DFT results

Crystal; Case; Method; Remark; Relative energy ΔE of the reactant complex (free gas + empty glass = 0) [eV]
Si₃₀C₁₀O₅₅H₃₀ model of organosilicate glass (SiCOH) with a methyl-to-silicon ratio of 1:3; reaction Si-O + H2O → Si-OH + H-O of one molecule with one Si-O bond, for one reaction site picked to give a low-energy product, where O joining 2 Si at 151° is displaced from Si bonded to 3 O and 1 C, breaking a 1.63 Å bond; r2SCAN+rVV10; "not checked against measurements; the glass is a bond-switching model"; -0.01